DFT results

compound, symmetry, case, method, result
M-carbon (C), "C2/m, No. 12", "neutral monovacancy (VC) (site 4 of 4), relative to the pure elements, supercell of 32 atoms", DFT (PBEsol), formation energy E_f 6.6 eV
MgPtTe, "F4̄3m, No. 216", -, DFT-LDA, density of electronic states g(E) within roughly 0.4 eV on either side of the Fermi level 0.179 states/eV per atom
A15 Mo₃Ge, -, "substitutional vanadium on the Mo site, sublattice concentration 1/24", r²SCAN+SOC, density of electronic states g(E) within roughly 0.4 eV on either side of the Fermi level 0.485 states/eV per atom
Rh9BiP5, P2, far pair, DFT (PBEsol), minimum distance between the two bismuth atoms 4.920 Å